Computed values

breakup of the free negative ion HfF⁻ into atomic hafnium and F⁻ by ωB97M-V//ωB97X-D3(BJ) (remark: not checked against measurements; an atom's spin-orbit lowering may be too small; more diffuse functions might bind the anion more; the ion is at best metastable) -> D(0 K) 3.52 eV
gas-phase dissociation GaMe2(vinyl)⁻ → GaMe2⁻ + C2H3 by ωB97M-V//ωB97X-D3(BJ) (remark: not checked against measurements; the ion is at best metastable) -> D(0 K) 2.57 eV
the reaction Mo(NH)(OH)* → Mo(OH)* + NH* on Mo/N-terminated β-Mo2N(001) by rev-vdW-DF2 (remark: this method puts whole depositions too far uphill) -> reaction energy for separately adsorbed reactants and products 0.72 eV
gas-phase DEA reaction e⁻ + CrI → Cr + I⁻ by B2GP-PLYP-D3(BJ)//ωB97X-D3(BJ) (remark: not checked against measurements) -> 0 K thermochemical threshold energy -0.19 eV